interstitial C near the interface of SiO<sub>2</sub> on the polar faces of 4H-SiC, 4.2 Å deep in the 4H-SiC from interface 1, Si face (0001) in contact with SiO<sub>2</sub>, bonds to 1 C + 2 Si in charge state +2, to 1 C + 3 Si in charge state -2
functional: HISS
remark: one site in one model; a lower state of another sort isn't counted; its depth differs with its charge; the same calculation in HSE06 missed its lab check
effective correlation energy U_eff at charge state 0: 1.47 eV
effective correlation energy U_eff at charge state -1: 0.57 eV

oxygen interstitial in a-InGaZnO<sub>4</sub>, peroxide dumbbell when relaxed at charge 0, O–Zn 1.94 Å and O–In 2.19 Å at one end, O–In 2.16/2.20/2.30 Å at the other
functional: HISS
remark: a learned potential made the glass; not checked against measurements, and a related check on crystals missed; a single hole may be bound too weakly; one site in one model
effective correlation energy U_eff: -0.55 eV

(O<sub>2</sub>)_i in a-InZnO (In:Zn = 1:2), cavity-adjacent position occupied in the 0 charge state by spin-triplet O<sub>2</sub>, both O atoms uncoordinated by metal
functional: DFT (r2SCAN)
remark: a learned potential made the glass; not checked against measurements, and a related check on crystals missed; one site in one model
effective correlation energy U_eff: -0.13 eV

interstitial H near the Si<sub>4</sub>O<sub>5</sub>N<sub>2</sub>/Si(001) interface, 0.9 Å into the Si from interface 1, bonded to 1 N at charge +1, bonded to 1 Si at charge -1
functional: TASK
remark: one site in one model; a lower state of another sort isn't counted; its depth differs with its charge; the same calculation in HSE06 missed its lab check
effective correlation energy U_eff at charge state 0: -1.07 eV